Computed values

| crystal | system | theory | Bader charge of Na [e] | shortest Na-S distance [Å] | shortest Na-Mo distance [Å] |
|---|---|---|---|---|---|
| lone sodium (Na) atom on free-standing pristine monolayer 1H-MoS2, lattice stretched 4% in both in-plane directions | at its adsorption site | r2SCAN+rVV10 | 0.91 | 2.77 | 3.51 |